| crystal | space group | functional | result |
|---|---|---|---|
| CdC6O4Cl2·3H2O | C2/c | r²SCAN+rVV10 | electron effective mass for density of states calculations 5.3 m_0; electron effective density of states (Nc) at 300 K 3.1e+20 per cm³; energy separation between the two lowest conduction bands 0.00 eV; hole effective mass 5.4 m_0; hole DOS mass m_dh 8.6 m_0; hole effective density of states (Nv) at 300 K 6.4e+20 per cm³ |
| orthorhombic TlBa2Ca3Cu4O11 | No. 25 | r²SCAN | Tl 6s orbital occupancy per atom 0.9; centroid of the occupied Tl 6s PDOS (E_F = 0) -5.07 eV; Tl 6p orbital occupancy per atom 0.8; centroid of the occupied Tl 6p PDOS (E_F = 0) -2.32 eV; Ba 5p orbital occupancy per atom 5.9; centroid of the occupied Ba 5p PDOS (E_F = 0) -10.56 eV |
| trigonal Y2HfAs3 | No. 164 | r²SCAN | bulk elastic modulus 98 GPa |
| La6Zn23Ge | Fm-3m | r²SCAN | lightness (L*) 85; a* (CIELAB colour) -2; CIELAB b* 2; chroma (C*_ab) 3 |
| monoclinic Ba2BiPuO6 | No. 12 | r²SCAN+U | nearest-neighbour Pu–O distance 2.15 Å; nearest-neighbour Bi–O distance 2.33 Å; nearest-neighbour Ba–O distance 2.68 Å |
| rhombohedral Ba2BN2Br | No. 166 | HSE06 | theoretical bandgap 3.34 eV |
| monoclinic C8H13NO6 | No. 4 | r²SCAN+rVV10 | N 2p orbital occupancy per atom 1.9; centre of gravity of the occupied N 2p states with respect to the top of the valence band -7.65 eV |
| Pd5AuSe8 | F-43m | r²SCAN | nearest-neighbour Pd–Se distance 2.49 Å; nearest-neighbour Au–Se distance 2.54 Å |